Computed values

## Y9ZrIn6 (P-1), close pair
r2SCAN+SOC results
remark: doubtful: it includes the strain energy of another functional's geometry
energy of the pair relative to the two isolated defects: -0.407 eV

## ordered Si0.5Ge8.5C (Cm, #8), pair in the close arrangement
GFN1-xTB (tight binding) results
remark: doubtful: it includes the strain energy of another functional's geometry
energy of the pair relative to the two isolated defects: 0.978 eV

## Sn2Si6C2Ge5P (Cm, #8), pair in the middle configuration
PET-OMat-S (machine-learned potential) results
energy of the pair relative to the two isolated defects: 0.040 eV

## Ir4Rh2Co2Al7Ga (C2/m, #12), pair in the close arrangement
DFT-r2SCAN results
energy of the pair relative to the two isolated defects: -0.004 eV

## Al2Fe25 (I4/mmm), middle pair
DFT-HSE06 results
remark: doubtful: it includes the strain energy of another functional's geometry
energy of the pair relative to the two isolated defects: 50.20 eV

## In8PCAs6 (Amm2), middle pair
r2SCAN+D3(BJ)-ATM+SOC results
remark: doubtful: it includes the strain energy of another functional's geometry
energy of the pair relative to the two isolated defects: -0.050 eV

## NaZn7O8 (Fmm2, #42), pair in the close arrangement
DFT-HSE06 results
remark: doubtful: it includes the strain energy of another functional's geometry
energy of the pair relative to the two isolated defects: 0.078 eV

## SrNi10Au2B6 (P1), close pair
DFT-HSE06 results
remark: doubtful: it includes the strain energy of another functional's geometry
energy of the pair relative to the two isolated defects: -0.208 eV

## Zn8CS7 (Cm, #8), pair in the close arrangement
DFT-r2SCAN results
energy of the pair relative to the two isolated defects: -0.170 eV

## Y3MnAlPS6 (P1, #1), dopants far apart
optB88-vdW results
remark: not the ground state; doubtful: it includes the strain energy of another functional's geometry
energy of the pair relative to the two isolated defects: -0.083 eV

## Ni5SbGe2S8 (P-42m, #111), pair in the middle configuration
HSEsol results
remark: doubtful: it includes the strain energy of another functional's geometry
energy of the pair relative to the two isolated defects: 0.265 eV

## HfIn7Bi8 (C2, #5), dopants far apart
DFT-r2SCAN results
remark: doubtful: it includes the strain energy of another functional's geometry
energy of the pair relative to the two isolated defects: 0.606 eV

## La6Ag6BiSb5 (P-62m, #189), pair in the close arrangement
DFT-HSE06 results
remark: doubtful: it includes the strain energy of another functional's geometry
energy of the pair relative to the two isolated defects: -0.013 eV

## Hf8AgAu7In8 (P-4m2, #115), dopants far apart
DFT-PBEsol results
energy of the pair relative to the two isolated defects: -0.002 eV

## Ag4Hg2Sn2S5ClSe2 (Cm, #8), dopants far apart
DFT-r2SCAN results
remark: doubtful
energy of the pair relative to the two isolated defects: -0.741 eV

## Mg4NiB15 (Cm, #8), pair in the middle configuration
DFT-HSE06 results
remark: doubtful: it includes the strain energy of another functional's geometry
energy of the pair relative to the two isolated defects: -0.252 eV

## In3Ga21Te10Br2S12 (P3, #143), dopants far apart
rVV10 results
energy of the pair relative to the two isolated defects: 0.181 eV

## Mg2Cd4Zn2PTe7 (Cm, #8), pair in the close arrangement
DFT-r2SCAN results
remark: doubtful: the reference from which the result counts may be unsound
energy of the pair relative to the two isolated defects: -0.213 eV

## Ga2Al5SiP2Sb6 (P1), far pair
r2SCAN+D3(BJ) results
remark: doubtful: it includes the strain energy of another functional's geometry
energy of the pair relative to the two isolated defects: -0.154 eV

## Cd4AlZn7S12 (P3m1, #156), dopants far apart
MACE-MPA-0+D3(BJ) (machine-learned potential) results
energy of the pair relative to the two isolated defects: 0.104 eV

## Zr6Si2O15F (Cm, #8), dopants far apart
HSE03 results
remark: doubtful: it includes the strain energy of another functional's geometry
energy of the pair relative to the two isolated defects: -0.901 eV

## Sc8S4AsSe7 (C2, #5), pair in the close arrangement
DFT-PBEsol results
energy of the pair relative to the two isolated defects: -0.971 eV

## In6ReSe7 (R3, #146), pair in the close arrangement
DFT-r2SCAN results
remark: doubtful: it includes the strain energy of another functional's geometry
energy of the pair relative to the two isolated defects: -2.209 eV

## Ni7AgB4 (Imma, #74), pair in the middle configuration
HSE12s results
remark: doubtful: it includes the strain energy of another functional's geometry
energy of the pair relative to the two isolated defects: -0.233 eV

## ordered Ge1.5Si15.5Ga (Fmm2, #42), pair in the middle configuration
GFN1-xTB (tight binding) results
energy of the pair relative to the two isolated defects: -0.080 eV

## Cs6Tl3Ti3Br16Cl2 (Cm, #8), pair in the close arrangement
DFT-r2SCAN results
remark: doubtful: the cells may be in different spin or electronic states, so their differences needn't come from the stated change
energy of the pair relative to the two isolated defects: 0.095 eV

## Zr4IrPt7Ag4 (Immm, #71), pair in the middle configuration
DFT-HSE06 results
remark: doubtful: it includes the strain energy of another functional's geometry
energy of the pair relative to the two isolated defects: 0.009 eV

## Co6Al5CdSi3 (C2/m), close pair
HSE12s results
remark: doubtful: it includes the strain energy of another functional's geometry
energy of the pair relative to the two isolated defects: -0.287 eV

## Cd9SnSe8 (R3m, #160), dopants far apart
SOGGA results
remark: doubtful: it includes the strain energy of another functional's geometry
energy of the pair relative to the two isolated defects: -0.244 eV

## Sc4In2Al2ON7 (Cm, #8), pair in the close arrangement
DFT-r2SCAN results
remark: doubtful
energy of the pair relative to the two isolated defects: 0.367 eV

## In7FeP8 (Fmm2), close pair
OFR2 results
remark: doubtful: it includes the strain energy of another functional's geometry
energy of the pair relative to the two isolated defects: 0.127 eV

## Sc13Ag13S2O24 (P-1, #2), dopants far apart
SevenNet-l3i5 (machine-learned potential) results
energy of the pair relative to the two isolated defects: -0.375 eV